Task: estimate the ωB97X-D3(BJ) result for gaseous Bi(OH)2⁺ (singlet, cation of: dihydroxobismuth).
Answer: zero-point vibrational energy (ZPVE) 0.725 eV, lowest harmonic frequency 204 cm⁻¹ and highest harmonic vibrational frequency 3828 cm⁻¹

Task: estimate the ωB97X-D3(BJ) result for gaseous In(tBu)3⁻ (doublet, anion of: tris(tert-butyl)indium).
Answer: zero-point vibrational energy (ZPVE) 9.820 eV

Q: What does ωB97X-D3(BJ) give for gaseous AlF3(C2H4) (name: (ethylene)trifluoroaluminium)?
A: The zero-point vibrational energy (ZPVE) is 1.678 eV.

Task: estimate the ωB97X-D3(BJ) result for gaseous TiCl3(NEt2)⁻ (doublet, anion of: trichloro(diethylamido)titanium).
Answer: zero-point vibrational energy (ZPVE) 3.874 eV

Task: estimate the ωB97X-D3(BJ) result for gaseous WO2Br2⁺ (doublet, cation of: dibromodioxotungsten).
Answer: zero-point vibrational energy (ZPVE) 0.198 eV, lowest harmonic frequency 85 cm⁻¹ and highest harmonic vibrational frequency 1047 cm⁻¹

Q: What does ωB97X-D3(BJ) give for gaseous RhF2(OH)⁻ (doublet, anion of: difluoro(hydroxo)rhodium)?
A: The zero-point vibrational energy (ZPVE) is 0.458 eV, the lowest harmonic frequency is 132 cm⁻¹ and the highest harmonic vibrational frequency is 3811 cm⁻¹.

Q: What does ωB97X-D3(BJ) give for gaseous GaHMe2⁺ (doublet, cation of: hydridodimethylgallium)?
A: The zero-point vibrational energy (ZPVE) is 2.079 eV.

Q: What does ωB97X-D3(BJ) give for gaseous MoF5(OH)⁺ (doublet, cation of: pentafluoro(hydroxo)molybdenum)?
A: The zero-point vibrational energy (ZPVE) is 0.669 eV, the lowest harmonic frequency is 120 cm⁻¹ and the highest harmonic vibrational frequency is 3617 cm⁻¹.

Task: estimate the ωB97X-D3(BJ) result for gaseous Te(SH) (name: (sulfanyl)tellurium).
Answer: zero-point vibrational energy (ZPVE) 0.245 eV

Task: estimate the ωB97X-D3(BJ) result for gaseous InMe3(py)⁻ (doublet, anion of: trimethyl(pyridine)indium).
Answer: zero-point vibrational energy (ZPVE) 5.218 eV

Q: What does ωB97X-D3(BJ) give for gaseous GaH2(NEt2)⁻ (doublet, anion of: (diethylamido)dihydridogallium) (remark: the ion is at best metastable)?
A: The zero-point vibrational energy (ZPVE) is 4.088 eV.

Task: estimate the ωB97X-D3(BJ) result for gaseous Zr(NH2)2⁺ (doublet, cation of: diamidozirconium).
Answer: zero-point vibrational energy (ZPVE) 1.335 eV, lowest harmonic frequency 134 cm⁻¹ and highest harmonic vibrational frequency 3605 cm⁻¹

Q: What does ωB97X-D3(BJ) give for gaseous HfCp2Me (name: bis(cyclopentadienyl)(methyl)hafnium)?
A: The zero-point vibrational energy (ZPVE) is 5.550 eV.

Task: estimate the ωB97X-D3(BJ) result for gaseous Si(CH2tBu)Cl3⁻ (doublet, anion of: trichloro(neopentyl)silane).
Answer: zero-point vibrational energy (ZPVE) 4.219 eV

Q: What does ωB97X-D3(BJ) give for gaseous ReO2Cl⁺ (doublet, cation of: chlorodioxorhenium)?
A: The zero-point vibrational energy (ZPVE) is 0.214 eV.

Q: What does ωB97X-D3(BJ) give for gaseous SeCl(NMe2)⁺ (doublet, cation of: chloro(dimethylamido)selenium)?
A: The zero-point vibrational energy (ZPVE) is 2.285 eV.

Q: What does ωB97X-D3(BJ) give for gaseous Ta(SH)⁻ (quartet, anion of: (sulfanyl)tantalum)?
A: The zero-point vibrational energy (ZPVE) is 0.211 eV.

Task: estimate the ωB97X-D3(BJ) result for gaseous MgCl(SMe) (name: chloro(methanethiolato)magnesium).
Answer: zero-point vibrational energy (ZPVE) 1.103 eV, lowest harmonic frequency 61 cm⁻¹ and highest harmonic vibrational frequency 3164 cm⁻¹

Q: What does ωB97X-D3(BJ) give for gaseous CoF2Cl (name: chlorodifluorocobalt)?
A: The zero-point vibrational energy (ZPVE) is 0.144 eV.

Q: What does ωB97X-D3(BJ) give for gaseous GaH2(NMe2)⁻ (doublet, anion of: (dimethylamido)dihydridogallium) (remark: the ion is at best metastable)?
A: The zero-point vibrational energy (ZPVE) is 2.529 eV.

Task: estimate the ωB97X-D3(BJ) result for gaseous Rh(MeCp)(C2H4)⁻ (doublet, anion of: (ethylene)(methylcyclopentadienyl)rhodium).
Answer: zero-point vibrational energy (ZPVE) 4.420 eV

Task: estimate the ωB97X-D3(BJ) result for gaseous VMe4⁺ (singlet, cation of: tetramethylvanadium).
Answer: zero-point vibrational energy (ZPVE) 3.778 eV

Task: estimate the ωB97X-D3(BJ) result for gaseous TaClBr⁻ (triplet, anion of: bromochlorotantalum) (remark: a ground state's spin is unsure).
Answer: zero-point vibrational energy (ZPVE) 0.041 eV

Task: estimate the ωB97X-D3(BJ) result for gaseous Zr(NEt2)2⁺ (doublet, rearranged, cation of: bis(diethylamido)zirconium).
Answer: zero-point vibrational energy (ZPVE) 7.594 eV

Q: What does ωB97X-D3(BJ) give for gaseous XeF4⁺ (doublet, cation of: xenon tetrafluoride)?
A: The zero-point vibrational energy (ZPVE) is 0.227 eV, the lowest harmonic frequency is 138 cm⁻¹ and the highest harmonic vibrational frequency is 646 cm⁻¹.

Task: estimate the ωB97X-D3(BJ) result for gaseous FeH2(CO)4 (name: tetracarbonyldihydridoiron).
Answer: zero-point vibrational energy (ZPVE) 1.383 eV

Q: What does ωB97X-D3(BJ) give for gaseous HNCO⁺ (doublet, cation of: isocyanic acid)?
A: The zero-point vibrational energy (ZPVE) is 0.531 eV.

Q: What does ωB97X-D3(BJ) give for gaseous RhMe(CO)⁻ (doublet, anion of: carbonyl(methyl)rhodium)?
A: The zero-point vibrational energy (ZPVE) is 1.120 eV, the lowest harmonic frequency is 18 cm⁻¹ and the highest harmonic vibrational frequency is 3033 cm⁻¹.

Q: What does ωB97X-D3(BJ) give for gaseous ScH2(OH) (name: dihydrido(hydroxo)scandium)?
A: The zero-point vibrational energy (ZPVE) is 0.594 eV, the lowest harmonic frequency is 170 cm⁻¹ and the highest harmonic vibrational frequency is 4001 cm⁻¹.

Q: What does ωB97X-D3(BJ) give for gaseous RhCp(SMe2)⁺ (doublet, cation of: (cyclopentadienyl)(dimethyl sulfide)rhodium)?
A: The zero-point vibrational energy (ZPVE) is 4.436 eV.

Task: estimate the ωB97X-D3(BJ) result for gaseous Ge(GeH3)Cl3 (name: trichloro(germyl)germane).
Answer: zero-point vibrational energy (ZPVE) 0.775 eV, lowest harmonic frequency 75 cm⁻¹ and highest harmonic vibrational frequency 2221 cm⁻¹

Q: What does ωB97X-D3(BJ) give for gaseous Y(SMe)3 (name: tris(methanethiolato)yttrium)?
A: The zero-point vibrational energy (ZPVE) is 3.188 eV.